DFT results

| Formula | Space group | Case | Method | Remark | Result |
|---|---|---|---|---|---|
| V2ReMoS8 | Pmm2, no. 25 | neutral interstitial Mo (Mo_{i}), 24-atom cell, from the pure elements | vdW-DF-cx | doubtful: it includes the strain energy of another functional's geometry | defect formation enthalpy ΔHf 2.28 eV |
| SrAg2GeS4 | Pmn21 | - | SevenNet-l3i5 (machine-learned potential) | - | mean atomic volume 25.1 Å³ per atom |
| Mg2Ge | P4/nmm, no. 129 | Pb substitutional on Mg (Pb_{Mg}) (12-fold site), 1 in 16 | GGA-PBEsol | - | density of electronic states g(E) within roughly 0.4 eV on either side of the Fermi level 0.280 states/eV per atom |
| HgZn3SSe3 | P1, no. 1 | Cl substitutional on Se (Cl_{Se}) (next to 4 Zn), 1 in 12 | r²SCAN | doubtful: the cells may differ in a second way, such as a distortion that only some of them made, so their differences needn't come from the stated change | average distance from the dopant site to its 4 nearest neighbors 2.755 Å |
| L21 FeCo2Ge | - | Zr substitutional on Fe (Zr_{Fe}), 1 in 8 | GGA-PBEsol | - | ΔE_sub -0.50 eV |
| GaAl2AsSb2 | I-4m2, no. 119 | Sn substitutional on Ga (Sn_{Ga}), 1 in 5 | HSE | - | calculated widest gap in the density of states around EF 0.908 eV; calculated gap between the highest occupied and lowest unoccupied levels 0.000 eV |
| AgIn3Sb2Te2 | P-4m2, no. 115 | Bi substitutional on Te (Bi_{Te}), 25% Bi | r²SCAN | - | cell parameter a 4.588 Å; unit cell dimension c 13.23 Å; average distance from the dopant site to its 4 nearest neighbors 2.880 Å; change in cell volume per atom 0.342 % |
| Sb4SSeTe4 | Cm | sheet, 1 layer | HSE06@PBE | - | calculated energy band gap 1.17 eV |